First-principles data

When Zr2Ag (I4/mmm) is calculated with r²SCAN, the formation energy from the elements is -0.10 eV atom⁻¹.
We ran BLYP on SrMn2As2 (P-3m1, no. 164) and found that its formation energy from the elements is -0.62 eV atom⁻¹.
When t-sodium thioantimonate is calculated with PBE0, the formation energy from the elements is -0.88 eV atom⁻¹.
When NbI5 (P-1) is calculated with PBE0, the formation energy from the elements is -0.53 eV atom⁻¹. As measured, NbI5 (phase not stated) has a formation enthalpy of -268.6 kJ/mol (298 K).
We ran r2SCAN-L on Rh2Si (Pnma, no. 62) and found that its formation energy from the elements is -0.64 eV atom⁻¹.
We ran r²SCAN on potassium chromate(VI) (Pnma, no. 62) and found that its formation energy from the elements is -2.15 eV atom⁻¹. Measurements on K2CrO4 (Pnma) find a formation enthalpy of -1403.7 kJ/mol (298 K).
When 1T-zirconium diselenide is calculated with revPBE (remark: it relaxed far from the starting structure), the formation energy from the elements is -1.34 eV atom⁻¹.
When sodium aluminum fluoride (P21/c, no. 14) (geometry optimized with r2SCAN) is calculated with RPA, the formation energy from the elements is -3.41 eV atom⁻¹. In the lab, it shows a formation enthalpy of -3318 kJ/mol, or -3.4389 eV/atom (cryolite, 298 K).